In3GaSe4 (P3m1) was studied in SevenNet-l3i5+D3(BJ) (machine-learned potential), where its softest optical mode frequency at q = 0 (negative if unstable) equals 16.42 1/cm.
Within PBEsol, CsCl-type SiRu (+1.6% equibiaxial strain in (001), other strain components zero) is found to have a softest optical mode frequency at q = 0 (negative if unstable) of 209.7 1/cm.